Computed values

Mn3CoSi4 in R3 by r²SCAN -> lattice constant a 6.397 Å, cell length c 7.787 Å
B-tantala, point defect H_i⁰, periodic cell with 28 atoms by HSE -> calculated widest band gap in the vicinity of the Fermi level 4.017 eV, calculated energy gap between occupied and unoccupied states 0.557 eV, net spin magnetic moment per cell 1 Bohr magnetons, maximum local spin moment 0.489 Bohr magnetons; vs experimental value: undoped Ta2O5 (orthorhombic): band gap = 4.1 eV
SrTl3, (111) surface slab, approximately 8 Å thick, with La on the outermost Sr sites by OFR2 -> work function Φ 3.40 eV
Sc4FeAl3 in P4/mmm by PBEsol+DMFT -> largest paramagnetic-state d-shell local moment at long times 0.206 Bohr magnetons, largest instantaneous d-shell magnetic moment 1.687 Bohr magnetons, effective mass enhancement 1.075
AgBS2, (100) film, about 13 Å thick (on the ordered crystal's own axes), with O for the outermost S by HSE -> electron affinity χ 3.94 eV
M'-YTaO4 in P2/c, Ca substituting for Y, 1 in 4 by HSE (remark: doubtful: it includes the strain energy of another functional's geometry) -> ΔE_sub 5.33 eV
TlCoBiCl6 in P312, (11-20) surface, t_film = 6.7 Å by HSE -> ionisation energy 7.83 eV
Ba3Ti2SnO9 in Cmm2, point defect V_Ti⁰, periodic cell with 30 atoms by GGA-PBEsol -> net spin magnetic moment per cell 4 Bohr magnetons, maximum local spin moment 0.427 Bohr magnetons